- substitutional Cu on an Ga site with added H near the amorphous SiO2/amorphous InGaZnO4 interface, a-InGaZnO4 side of interface 1, d = 2.8 Å: HSE06 (remark: one site in one model; not checked against measurements) binding energy of H relative to a free H atom (positive if bound), charge state +2 before and after binding 4.94 eV, binding energy of H relative to a free H atom (positive if bound), charge state +1 before and after binding 4.11 eV, binding energy of H relative to a free H atom (positive if bound), charge state 0 before and after binding 4.81 eV
- a Ge vacancy with added H near the interface of pseudomorphic Si0.5Ge0.5 on Si(001), 3.5 Å into the Si0.5Ge0.5 from interface 1: HISS (remark: one site in one model; a nearby site is lower; a lower state of another sort isn't counted; not checked against measurements) binding energy of H relative to a free H atom (positive if bound), charge state 0 before and after binding 3.13 eV, binding energy (BE) relative to gas-phase atomic H (EF − E_VBM = 0 in Si0.5Ge0.5, positive means bound) 3.13 eV
- O dangling bond (backed by one Si) with added H near the interface of amorphous SiO2 on monolayer MoS2, a-SiO2 side of interface 2, d = 3.4 Å: r²SCAN+rVV10 (remark: one site in one model; a lower structure may be missing; the same calculation in HSE06 missed its lab check) binding energy of H relative to a free H atom (positive if bound), charge state 0 before and after binding 5.49 eV, Eb (>0 bound, free H atom reference) with EF at the VBM of ML MoS2 5.49 eV, Eb relative to an isolated H atom (positive if bound), EF at midgap of monolayer MoS2 5.20 eV, binding energy (positive if bound) relative to a free H atom, Fermi level at the CBM of monolayer MoS2 4.34 eV
- near-interface V_N–H defect in the SiO2/GaN(1-100) stack, GaN side of interface 1, d = 0.5 Å: r2SCAN (remark: one site in one model; includes a wider rearrangement of the stack; its depth differs with its charge; not checked against measurements) binding energy of H relative to a free H atom (positive if bound), charge state +2 before and after binding 3.12 eV, binding energy of H relative to a free H atom (positive if bound), charge state +1 before and after binding 2.22 eV, hydrogen binding energy referenced to the isolated atom (Fermi energy at the center of the GaN bandgap, positive if favorable) 2.76 eV
- near-interface V_O–H defect in the Al2O3/GaN(0001) stack, interface 1, GaN (0001) (Ga face)/amorphous Al2O3, d = 2.7 Å into the Al2O3: r2SCAN (remark: one site in one model; includes a wider rearrangement of the stack; a lower structure may be missing; not checked against measurements) binding energy relative to an isolated H atom with the Fermi level at the conduction band minimum of GaN (positive = bound) 2.07 eV